Formula & Space group & Case & Theory & Seebeck coefficient at 300 K (doping 1e+18 per cm³) [μV/K] & Seebeck coefficient at 300 K (doping 1e+19 per cm³) [μV/K] & Seebeck coefficient at 300 K (doping 1e+20 per cm³) [μV/K] & Seebeck coefficient at 300 K (doping 1e+21 per cm³) [μV/K] \\
\hline
trigonal Mg$_2$Ga$_2$S$_5$ (magnesium gallium sulfide) & P$\bar{3}$m1, No. 164 & hole transport & r²SCAN + spin-orbit coupling & 623 & 427 & 244 & 63 \\